Simulation summary

According to LAK on r²SCAN geometries, an O atom (bonded to 1 In, 1 Ga and 1 Zn at 1.83 to 2.10 Å) in low-density amorphous InGaZnO$_4$ (5.53 g/cm³) (defect-free quenched configuration #6) (remark: such values missed their lab check; a learned potential made the glass) has a ¹⁷O quadrupole coupling constant (C_Q) of 4.68 MHz.